First-principles data

thermally driven ALD of CoSi₂ on (111)-oriented, Si-terminated CoSi₂ with the pulse sequence [Co(acac)3] → SiH₃CH₃ (doses: 10 Pa for 2 s then 100 Pa for 10 s, with 5 s purges, acac: acetylacetonate) was studied in a mean-field microkinetic model on RPBE//rev-vdW-DF2 (worse than guessing on published processes) (remark: this model missed its lab check; growth from the precursor alone may be false; the model has no sink for the precursor's carbon, so any that stays limits growth; no growth of CoSi2; that may be false, as this functional puts deposition too far uphill; not yet steady), where its net Co GPC at 400 °C equals 0.00 atoms/nm² and its net Si GPC at 400 °C equals 0.00 atoms/nm².

three-step thermal ALD of CoSi with CoH(PF₃)₄, Si₂Cl₆ and H₂ pulses, in that order, on CoSi(100) with mixed Co–Si termination (doses: 10 Pa for 2 s then 100 Pa for 10 s then 100 Pa for 10 s, with 5 s purges) was studied in a mean-field microkinetic model on rev-vdW-DF2 (worse than guessing on published processes) (remark: this model missed its lab check; growth from the precursor alone may be false; no growth of CoSi; that may be false, as this functional puts deposition too far uphill; not yet steady), where its net Co GPC at 200 °C equals 0.00 atoms/nm² and its net Si GPC at 200 °C equals 0.00 atoms/nm².